Simulation summary

| formula | functional | remark | result |
|---|---|---|---|
| I-42d CuAlSe2(110) on Fd-3m Si(110) | r2SCAN+rVV10 | not checked against measurements | VBM of CuAlSe2 relative to Si -0.33 eV; CBM of CuAlSe2 relative to Si 0.45 eV |
| Ba2ZrO4(001) grown on Y2Ge2O7(001) | r2SCAN+rVV10 with HSE06 band edges | - | VBM of Ba2ZrO4 relative to Y2Ge2O7 0.83 eV; CBM of Ba2ZrO4 relative to Y2Ge2O7 -0.39 eV |
| AlInAs2(001) [zincblende (100)] grown on ZnSnAs2(100), fit 3 | HSE | not checked against measurements | VBM of AlInAs2 relative to ZnSnAs2 -0.29 eV; CBM of AlInAs2 relative to ZnSnAs2 0.47 eV |
| P-3m1 CaMg2As2(0001) on Fd-3m C(111) | r2SCAN+rVV10 with HSE06 band edges | - | VBM of CaMg2As2 relative to C -0.40 eV; CBM of CaMg2As2 relative to C -3.87 eV |
| I-42d CuGaS2(101) on I-42d ZnGeP2(101), fit 2 | HSE | this method missed its lab check | VBM of CuGaS2 relative to ZnGeP2 -0.42 eV; CBM of CuGaS2 relative to ZnGeP2 -0.10 eV |
| BiOF(001) grown on RbAlF4(001) | r2SCAN+rVV10 with HSE06 band edges | this method missed its lab check | VBM of BiOF relative to RbAlF4 0.07 eV; CBM of BiOF relative to RbAlF4 -5.51 eV |
| TiS2(0001) grown on trigonal GeO2(10-10) | r2SCAN+rVV10 with HSE06 band edges | - | VBM of TiS2 relative to GeO2 3.64 eV; CBM of TiS2 relative to GeO2 -1.18 eV |
| ZrS3(001) grown on cubic C(110) | r2SCAN+rVV10 with HSE06 band edges | - | VBM of ZrS3 relative to C 0.16 eV; CBM of ZrS3 relative to C -3.19 eV |
| Fdd2 Sr3As4(110) on I4mm Pb2ZrTiO6(110) [perovskite (100)] | r2SCAN+rVV10 with HSE06 band edges | - | VBM of Sr3As4 relative to Pb2ZrTiO6 2.26 eV; CBM of Sr3As4 relative to Pb2ZrTiO6 0.27 eV |
| Cs2GeF6(110) grown on cubic C(110) | r2SCAN+rVV10 with HSE06 band edges | - | VBM of Cs2GeF6 relative to C -3.47 eV; CBM of Cs2GeF6 relative to C 0.01 eV |
| Rh2S3(100) grown on Zn2SnO4(001) [spinel (100)] | r2SCAN+rVV10 with HSE06 band edges | - | VBM of Rh2S3 relative to Zn2SnO4 1.30 eV; CBM of Rh2S3 relative to Zn2SnO4 -0.38 eV |
| Cd2GeAs4(001) grown on GeAsSe(001) | r2SCAN+rVV10 with HSE06 band edges | - | VBM of Cd2GeAs4 relative to GeAsSe 1.25 eV; CBM of Cd2GeAs4 relative to GeAsSe -0.23 eV |
| I41/a BaMoO4(112) on R-3m Ge4As2Te7(0001) | r2SCAN+rVV10 with HSE06 band edges | - | VBM of BaMoO4 relative to Ge4As2Te7 -3.60 eV; CBM of BaMoO4 relative to Ge4As2Te7 1.80 eV |
| rhombohedral GeTe(11-20) grown on AgGaTe2(110) | r2SCAN+rVV10 with HSE06 band edges | this method missed its lab check | VBM of GeTe relative to AgGaTe2 0.62 eV; CBM of GeTe relative to AgGaTe2 0.16 eV |
| I-42d ZnSnAs2(101) on I-42d AgGaSe2(101) | r2SCAN+rVV10 with HSE06 band edges | this method missed its lab check | VBM of ZnSnAs2 relative to AgGaSe2 0.49 eV; CBM of ZnSnAs2 relative to AgGaSe2 -0.26 eV |
| P-4m2 InGaAs2(001) [zincblende (100)] on I-42d ZnGeAs2(100), fit 3 | r2SCAN+rVV10 | not checked against measurements | VBM of InGaAs2 relative to ZnGeAs2 -0.06 eV; CBM of InGaAs2 relative to ZnGeAs2 -0.41 eV |
| R-3 CrGeTe3(0001) on I4/mcm TlSe(110) | r2SCAN+rVV10 with HSE06 band edges | - | VBM of CrGeTe3 relative to TlSe -0.47 eV; CBM of CrGeTe3 relative to TlSe -0.39 eV |
| ZnSnSb2(101) grown on AgAlTe2(101), fit 2 | r2SCAN+rVV10 | this method missed its lab check | VBM of ZnSnSb2 relative to AgAlTe2 0.51 eV |
| InAs(100) grown on MgGeAs2(001) | r2SCAN+rVV10 | not checked against measurements | VBM of InAs relative to MgGeAs2 0.19 eV |
| Cd2GeAs4(001) grown on ScN(100) | r2SCAN+rVV10 with HSE06 band edges | - | VBM of Cd2GeAs4 relative to ScN 0.62 eV; CBM of Cd2GeAs4 relative to ScN 0.43 eV |
| Gd3NbO7(100) grown on Sc2S3(001) | r2SCAN+rVV10 with HSE06 band edges | 4f levels left out | VBM of Gd3NbO7 relative to Sc2S3 -1.71 eV; CBM of Gd3NbO7 relative to Sc2S3 0.61 eV |
| Pbca ZnSb(001) on Pmn21 Cu2CdSiS4(010) | r2SCAN+rVV10 with HSE06 band edges | - | VBM of ZnSb relative to Cu2CdSiS4 1.58 eV; CBM of ZnSb relative to Cu2CdSiS4 -0.20 eV |
| SrO2(001) grown on Cd2GeAs4(001) | r2SCAN+rVV10 with HSE06 band edges | - | VBM of SrO2 relative to Cd2GeAs4 -1.70 eV; CBM of SrO2 relative to Cd2GeAs4 2.27 eV |
| Bi2Te3(0001) grown on MoSe2(0001) | r2SCAN+rVV10 with HSE06 band edges | - | VBM of Bi2Te3 relative to MoSe2 0.05 eV; CBM of Bi2Te3 relative to MoSe2 -1.25 eV |